At the r2SCAN level, V5S8 (pentavanadium octasulfide) (C2/m, monoclinic) (remark: doubtful) shows a density of states N(E) averaged over approximately EF ± 0.4 eV of 0.422 states/eV per atom and a near-EF spin polarization of 69.98 %. At the r2SCAN level, Cu1 Ni1 Zr4 (100) (I422, tetragonal) (9.8-Å-thick slab) shows a mean nearest-neighbour distance of 2.661 Å, a slab thickness between the outermost nuclei of 8.235 Å and a min. internuclear distance of 2.563 Å. According to PBEsol, the (110) surface of Hf8Al (I4/mmm) (13.2 Å film) has a specific surface energy of 2.0 J m-2. At the PBEsol level, Cu1 Mg4 Pt5 (P4/mmm, tetragonal) shows a formation enthalpy of -0.7 eV atom⁻¹. According to MACE-MPA-0 (machine-learned potential), Al2 In4 N4 P1 Sb1 (Cm, monoclinic) has a formation enthalpy of -0.2 eV atom⁻¹. According to EV93, As1 Bi1 Ca4 O1 (Cmcm, orthorhombic) has an orientationally averaged effective hole mass (harmonic average) of 0.260 m_0. At the SOGGA level, substitutional Rh on the Ta site (RhTa) in theta-tantalum nitride (site fraction 1/18) shows a density of states N(E) averaged over approximately EF ± 0.4 eV of 0.112 states/eV per atom. According to HSE06, Cr1 N4 Ti3 (R-3m, rhombohedral) (remark: doubtful: it includes the strain energy of another functional's geometry) has a formation enthalpy of -1.5 eV atom⁻¹. According to PBEsol, As4 Ca2 Cu1 Mn2 Ni1 (I2_12_12_1, orthorhombic) has a net magnetization of 0.6 μ_B/atom. At the PET-OMat-S (machine-learned potential) level, Ga3 Ru1 Zr2 (10-10) (P6_3/mmc, hexagonal) (4.5-Å-thick slab) shows a specific surface energy of 1.4 J m-2. At the HSE06 level, a (10-11) slab of MgB2 (magnesium diboride) (approx. thickness 11 Å, Sc instead of the outermost Mg) shows a density of states N(E) averaged over approximately EF ± 0.2 eV of 0.153 states/eV per atom. According to SCAN+rVV10, a neutral Pt vacancy (site 1 of 4) in Ta2Pt9Ag (P4/mmm) (24-atom cell) has a density of states N(E) averaged over approximately EF ± 0.4 eV of 0.448 states/eV per atom. According to r2SCAN, PtNi3Al4 (I4/mmm) has a mean atomic volume of 12 Å³/atom. At the rVV10+SOC level, Co1 Ni1 Pt2 (110) (P4/mmm, tetragonal) (3.8-Å-thick slab) shows a density of states N(E) averaged over approximately EF ± 0.2 eV of 1.645 states/eV per atom, a maximum atom-resolved spin moment of 2.002 μ_B and a maximum absolute local orbital moment of 0.099 μ_B. At the HSE06 level, C1 Ge3 Si4 (11-20) (P3m1, trigonal) (3.7-Å-thick slab) (remark: doubtful: it includes the strain energy of another functional's geometry) shows a specific surface energy of 0.6 J m-2. According to HSE12s, substitutional Na on the Ca site (NaCa) in Ca1 In3 (P6_3/mmc, hexagonal) (site fraction 1/6) has a density of states N(E) averaged over approximately EF ± 0.4 eV of 0.454 states/eV per atom. At the HSE06 level, a neutral Sr vacancy in Sr2TiTaO6 (Fm-3m) (30-atom cell, from the pure elements) (remark: doubtful: it includes the strain energy of another functional's geometry) shows a defect formation enthalpy ΔHf of 2.2 eV. At the HSEsol level, the (010) surface of Li2PbO3 (C2/c) (9.3 Å film) shows a calculated direct gap Eg,dir of 2.841 eV. According to mBEEF, LaPt2Zn2 (P2/m) has a density of states N(E) averaged over approximately EF ± 0.4 eV of 0.453 states/eV per atom. At the rVV10 level, substitutional As on the Te site (AsTe) (site 4 of 4) in Mo2 Nb1 Te8 W1 (P-6m2, hexagonal) (site fraction 1/32) (remark: doubtful: the cells may differ in a second way, such as a distortion that only some of them made, so their differences needn't come from the stated change) shows a density of states N(E) averaged over approximately EF ± 0.4 eV of 0.422 states/eV per atom. According to r2SCAN, Zn substituting for Mg (site 2 of 2) in β-MgMoO4 (C2/m) (1 in 4) has an energy of substitution of 3.2 eV. According to optB88-vdW, O substituting for F in NiRhF6 (R-3) (4.17% O) (remark: doubtful: a missing or small moment may come from starting with too little spin, or none) has a net spin magnetization integrated over the cell of 10.98 μ_B. According to r2SCAN, a neutral Ag vacancy (VAg) in Ag1 Cs3 F4 (Immm, orthorhombic) (pure-element reservoirs, 32-atom supercell) has a defect formation enthalpy ΔHf of 0.7 eV. According to PBEsol, Li2PbF6 (P-31m) has a Hill-averaged shear modulus GH of 32.38 GPa, a VRH-averaged elastic modulus E of 81.52 GPa, an elastic stiffness constant C11 of 90.26 GPa, an elastic stiffness constant C12 of 30.95 GPa and an elastic stiffness constant C13 of 42.27 GPa.